{"formula": "a-InGaZnO4 cooled at a rate of 270 × 10¹² K/s", "case": "In atom (bonded to 4 O and 1 H; to 5 O without the defect; 1.96 Å from the defect) at an O vacancy holding one H (charge +1; as H on metal; the missing O was bonded to 1 In, 1 Ga and 1 Zn; nearest metals Ga at 2.0 Å, In at 2.1 Å, Zn at 2.7 Å, In at 3.1 Å and Ga at 3.4 Å)", "xc": "DFT-r2SCAN", "remark": "not checked against measurements; a learned potential made the glass; without the cell's charged background, about 0.2 eV higher per unit of positive charge; with the core hole its sign may differ", "In 1s binding energy shift in the initial-state approximation, relative to the In mean in the pristine film [eV]": 0.23, "initial-state In 1s core-level binding energy shift relative to the same atom in the defect-free structure [eV]": 0.48}